First-principles data

Q: What does PBEsol ΔSCF on r²SCAN geometries give for Vac(O)–Vac(O) in beta-Ga₂O₃ [C2/m] (charge +2, on the O site with 3 Ga at 1.84 to 1.94 Å, atom: O with 4 Ga at 1.93 to 2.10 Å, 2.5 Å from the defect) (remark: such values missed their lab check)?
A: The O 1s binding energy shift with respect to the corresponding site in the pristine bulk is 1.00 eV and the ΔE_B(O 1s) relative to the perfect-crystal O site average is 1.12 eV.